Simulation summary

At the r²SCAN+rVV10 level, monoclinic barium indium nitride Ba19In9N9 (C2/m) shows a states at the Fermi level of 0.31 per eV per atom.

At the DFT-r2SCAN level, tetragonal Rh-Pd-In compound RhPd2In4 (I4/mmm) shows a nearest neighbours (Pd–In) of 2.79 Å and a nearest neighbours (Rh–In) of 2.79 Å.